Simulation summary

[r²SCAN] CaLaSe₂ in No. 123, (001) in-plane biaxial strain of +1.5%: V/N = 28.2 Å³ per atom
[r²SCAN] V₂Rh₃Pt in No. 65, +4.5% shear, axes [010] and [001]: ⟨dNN⟩ = 2.594 Å, minimum first-shell distance around Pt = 2.674 Å, longest center-to-vertex distance in the Pt coordination polyhedron = 2.723 Å
[GGA-PBEsol] Ca2NiPdO6 in R-3, R-3 order with 0% unlike pairs: formation energy from the elements = -1.61 eV per atom
[SevenNet-0 (machine-learned potential)] LaNd₂SnO in No. 123 (remark: without LO-TO splitting): highest Γ-point phonon frequency = 184 cm⁻¹
[HSE12] Fe₃Cu₄ in No. 146, +4.5% biaxial strain in (10-10), no Poisson relaxation: calculated energy gap = 0.00 eV
[r²SCAN] Ba₂ZnS₃ in No. 62, (001) in-plane biaxial strain of +1.6%: hole effective mass (harmonic mean over directions) = 0.827 m0, E_strain = 3.379 meV/atom, direction-averaged in-plane stress σip (positive for tension) = 1.237 GPa
[r²SCAN] Ba₂Au₃In₄Ga in No. 115: formation energy from the elements = -0.61 eV per atom
[LDA] RbCN5O2 in Cc (remark: doubtful: it includes the strain energy of another functional's geometry): formation energy from the elements = -0.55 eV per atom
[GLLB-SC] SiSn in F-43m: hole effective mass (harmonic mean over directions) = 0.114 m0
[PBEsol+SOC] Na₂UBr₆ in No. 225 (remark: doubtful): DOS within ~0.2 eV of EF = 0.698 states/eV per atom
[GGA-PBEsol] Hf₂Co₃Zn in No. 164: formation energy from the elements = -0.37 eV per atom
[HSE03] RaCrS2 in P4/nmm, spins alternating (100) planes: calculated energy gap = 1.55 eV
[GGA-PBEsol] germanium carbide (GeC) in No. 160: calculated direct gap Eg,dir = 3.219 eV
[HSE] SrNiIn in No. 62, at the lattice parameters of SrPtIn: calculated energy gap = 0.00 eV
[MACE-MPA-0 (machine-learned potential)] Y₂MnNi₄P₃ in No. 115: V/N = 14.5 Å³ per atom
[r²SCAN] ordered GaSbS₀.₅Te₂.₅, ultrathin sheet (remark: doubtful: so small a gap may close between the k-points): calculated energy gap = 0.06 eV